DFT results

[r2SCAN+rVV10] ZnInAsTe (R3m), elements: In and Zn: energy of the cheapest swap of In and Zn = 0.33 eV